When In5N4P in R3m (-2.25% strain along the [0001] axis, no transverse cell relaxation) is calculated with HSE06, the calculated band-gap energy is 0.0 eV.
We ran HSE06+D3(BJ) on HgI in I4/mmm and found that its calculated direct band gap is 2.513 eV.
We ran r²SCAN on CsKH2S2 in Pm (+2% (100) biaxial strain, out-of-plane dimension fixed) and found that its static k value is 11.
When IrCu7 in P4/mmm is calculated with r²SCAN, the V/N is 12 Å³ per atom.
We ran PBEsol on K2AgYI6 in R3 and found that its compression modulus is 20 GPa.
When PbGe3Se2Te2 in Cm is calculated with r²SCAN (remark: doubtful), the effective mass of electrons is 0.23 m_0.
When CuTaO3 in R-3c is calculated with N12, the compression modulus is 231 GPa.
When CuAuS4Cl2 in C2 is calculated with LDA, the largest normal-mode wavenumber at the simulation cell's Brillouin-zone center is 639.7 cm-1 and the E_mix (ref. AuS2Cl and CuS2Cl, both C2221) is 3.771 meV per atom.
When VPd3 in R-3m is calculated with HSE06, the calculated band-gap energy is 0.0 eV.
When Mg4Ga2AsPN8 in Pm is calculated with r²SCAN+D4+SOC, the calculated band-gap energy is 2.9 eV.
When Pb2Sn2SeSTe2 in P2/m is calculated with LDA, the V/N is 28 Å³ per atom.
When ordered Mg0.5Zn0.5O in R-3m is calculated with r²SCAN (remark: without LO-TO splitting), the maximum zone-center phonon frequency (no LO-TO splitting) is 557 cm-1.
When PtPdTe4 in P-3m1 is calculated with PET-OMat-S (machine-learned potential), the lowest zone-center optical phonon frequency (negative if imaginary) is 32.95 cm-1.
We ran mBEEF on ZnSiO3 in C2/m and found that its effective mass of electrons is 0.35 m_0.
We ran r²SCAN on NaLuS2 in R-3m and found that its static k value is 12.
We ran PBEsol on BaCaPdGa in R3m and found that its lowest zone-center optical phonon frequency (negative if imaginary) is 61.16 cm-1, its e-ph resistivity at 300 K (I ∥ ab) is 56.92 μΩ cm, its phonon-induced electrical resistivity in the c direction at 300 K is 95.44 μΩ cm, its electron-phonon coupling constant λ is 0.583 and its conduction-electron mean free path at 300 K is 3.599 nm.
We ran r²SCAN+SOC on A15 V3Sb in Pm-3n and found that its formation energy is -0.3 eV atom⁻¹.
We ran LDA on Pb3Sn2S4Se in R3m ((0001) biaxial strain, ε = +1.6%) and found that its total energy per atom referenced to zero strain is 3.417 meV per atom and its average in-plane stress (tensile positive) is 1.405 GPa.
When In3BN3P in P3m1 ((11-20) biaxial strain, ε = +2%) is calculated with N12 (remark: doubtful: the smearing may have much effect on the result; without LO-TO splitting), the maximum zone-center phonon frequency (no LO-TO splitting) is 895 cm-1.
We ran PBEsol on MgCd3S2Se2 in Fmm2 and found that its effective mass of electrons is 0.13 m_0.
We ran HSE06 on HfMoB4 in Immm and found that its V/N is 9 Å³ per atom.
We ran vdW-DF-C09 on Si2S in Cmcm (under an applied pressure of 2 GPa) and found that its lowest zone-center optical phonon frequency (negative if imaginary) is 51.35 cm-1.
We ran PBEsol on Cs3ClI2 in P-3m1 and found that its elastic constant C13 is 9.55 GPa, its elastic constant C33 is 14.96 GPa, its elastic constant C44 is 9.04 GPa, its νH is 0.304, its aggregate compressional wave velocity VP is 2.182 km/s and its polycrystalline shear wave velocity is 1.158 km/s.
We ran BEEF-vdW on Y6AlSn in P4/mmm and found that its mean density of states in a window of roughly ±0.2 eV centred on EF is 1.301 states/eV per atom.